We ran DFT (r2SCAN) on Bi2La3SbTe2 (I4/mmm) and found that its mass per unit volume is 7.37 g/cm³, its E_compound − E_competing phases is 61 meV per atom, its cohesive energy (E_coh) is 4.32 eV/atom and its N(EF) is 0.19 per eV per atom.

We ran DFT (r2SCAN) on HfMg (P4/nmm) and found that its mass per unit volume is 7.49 g/cm³, its E_compound − E_competing phases is -7 meV per atom, its cohesive energy (E_coh) is 4.04 eV/atom and its N(EF) is 0.38 per eV per atom.

When CaH6ReSc (F-43m) is calculated with DFT (r2SCAN), the mass per unit volume is 5.47 g/cm³ and the E_compound − E_competing phases is -60 meV per atom.

We ran DFT (r2SCAN) on BaFHgP (P4/nmm) and found that its mass per unit volume is 7.16 g/cm³, its E_compound − E_competing phases is 90 meV per atom and its cohesive energy (E_coh) is 3.55 eV/atom.

When SrBi2Po4 (R-3m) is calculated with DFT (r2SCAN), the mass per unit volume is 8.18 g/cm³, the E_compound − E_competing phases is 46 meV per atom and the cohesive energy (E_coh) is 2.73 eV/atom.

We ran DFT (r2SCAN) on AsRhSb (P2_1/c) and found that its mass per unit volume is 8.38 g/cm³, its cohesive energy (E_coh) is 4.10 eV/atom and its N(EF) is 0.058 per eV per atom. Experiment gives it a density of 8.55 g/cm³ (arsenopyrite, 298 K).

When LiS2Sc (R-3m) is calculated with r²SCAN+rVV10, the mass per unit volume is 2.72 g/cm³, the E_compound − E_competing phases is -90 meV per atom and the cohesive energy (E_coh) is 5.04 eV/atom.

We ran r²SCAN+rVV10 on Ge3Na2O7 (Cmc2_1) and found that its mass per unit volume is 3.50 g/cm³, its E_compound − E_competing phases is 80 meV per atom and its cohesive energy (E_coh) is 4.74 eV/atom.

When C2HfN4 (Pbcn) is calculated with DFT (r2SCAN), the mass per unit volume is 3.80 g/cm³, the E_compound − E_competing phases is 25 meV per atom and the cohesive energy (E_coh) is 6.45 eV/atom.

When C2LiO2 (I4/m) is calculated with DFT (r2SCAN), the mass per unit volume is 1.50 g/cm³, the E_compound − E_competing phases is 317 meV per atom and the cohesive energy (E_coh) is 5.60 eV/atom.

We ran DFT (r2SCAN) on In3La (Pm-3m) and found that its mass per unit volume is 7.40 g/cm³ and its N(EF) is 0.51 per eV per atom.

We ran r²SCAN+rVV10 on LaHgI5 (Pm) and found that its mass per unit volume is 5.30 g/cm³, its E_compound − E_competing phases is 48 meV per atom and its cohesive energy (E_coh) is 2.86 eV/atom.

We ran DFT (r2SCAN) on CuLi2Se4Ta (P-42m) and found that its mass per unit volume is 4.30 g/cm³, its E_compound − E_competing phases is 0 meV per atom and its cohesive energy (E_coh) is 4.13 eV/atom.

When BaNi2P2Sr (P-3m1) is calculated with DFT (r2SCAN), the mass per unit volume is 5.35 g/cm³, the E_compound − E_competing phases is 83 meV per atom, the cohesive energy (E_coh) is 4.22 eV/atom and the N(EF) is 0.70 per eV per atom.

We ran r²SCAN+rVV10 on Cs3S4Sb (R3m) and found that its mass per unit volume is 3.89 g/cm³ and its cohesive energy (E_coh) is 3.28 eV/atom.

We ran DFT (r2SCAN) on Ba3Nb8O21 (P6_3/mcm) and found that its mass per unit volume is 5.59 g/cm³, its E_compound − E_competing phases is 29 meV per atom, its cohesive energy (E_coh) is 6.68 eV/atom and its N(EF) is 0.24 per eV per atom.